(101) Ba6Fe8S15 surface [I4/m], terminated by a half-occupied layer of S, with Fe beneath, from the bulk band edges by r²SCAN -> electron affinity 4.51 eV
(100) K2Na(NH2)3 surface [P42/m], terminated by a half-occupied layer of K, with Na beneath by r²SCAN -> surface energy 0.30 J/m²
BaIn2O4 [P21/c], (001) surface, ending in O over BaIn2O2, from the bulk band edges by HSE -> ionization potential 6.19 eV
LiPu3Br8 [R-3m] by r2SCAN+rVV10 -> states at Fermi level with spin-orbit coupling 0.59 per eV per atom
Ca2ZrO4 [Pbam], interstitial O by r2SCAN with HSE06 band edges (remark: further charges may be stable) -> zero phonon line (electron capture at charge -1) 3.20 eV, relaxation energy (electron capture at charge -1) 1.51 eV, mean phonon energy (electron capture at charge -1) 60 meV, lower bound on the Huang Rhys factor (electron capture at charge -1) 25.1, classical barrier to nonradiative capture (electron capture at charge -1) 0.47 eV, emission peak if radiative (electron capture at charge -1) 1.69 eV
(001) CeB2O4Cl surface [P-1], Cl-terminated, with Ce beneath by r2SCAN+U -> tensile surface stress averaged over directions 0.3 N/m
(101) Zr8Si surface [I4/mmm], terminated by a half-occupied layer of Zr, with 3 Zr beneath and, on the other side, terminated by a half-occupied layer of Zr, with Zr2Si beneath by r²SCAN -> mean surface energy 1.80 J/m², mean tensile surface stress averaged over directions 1.7 N/m
Te2O3F2 [P-1], C replacing O (CO), 2i site at (0.01, 0.87, 0.7), under the growth conditions most favorable for the defect by r2SCAN+rVV10 with HSE06 band edges (remark: further charges may be stable) -> formation energy with Fermi level at valence band top (charge +4) -3.56 eV, formation energy with Fermi level at valence band top (charge +3) -2.01 eV, formation energy with Fermi level at valence band top (charge +2) -0.39 eV, formation energy with Fermi level at valence band top (charge +1) 2.30 eV, formation energy with Fermi level at valence band top (charge 0) 5.36 eV, formation energy with Fermi level at valence band top (charge -1) 7.84 eV
zinc orthoarsenate [P21/c], Co replacing Zn (CoZn), Wyckoff position 2a (0, 0, 0) by HSE -> transition level above valence band (+1/0) 1.16 eV, transition level below conduction band (+1/0) 3.22 eV
Mg5CdS6 [C2/m], Mg vacancy, site 4g at 0 0.33 0 by r2SCAN with HSE06 band edges (remark: further charges may be stable) -> transition level above valence band (+4/+2) 0.11 eV, transition level below conduction band (+4/+2) 2.96 eV, transition level above valence band (+2/-2) 0.65 eV, transition level below conduction band (+2/-2) 2.41 eV
Ag2Cd3P10 [R3m], O replacing P (OP), Wyckoff site 9b, x = 0.18, y = 0.82, z = 0.24, growth conditions minimizing the defect formation energy by r2SCAN with HSE06 band edges (remark: further charges may be stable) -> formation energy with Fermi level at valence band top (charge +1) 1.33 eV, formation energy with Fermi level at valence band top (charge 0) 2.15 eV, formation energy with Fermi level at valence band top (charge -1) 2.96 eV
Al6C3N2 [R-3m], C and N on each other's sites, charge: 0 by r²SCAN -> energy to exchange two nearby atoms -0.98 eV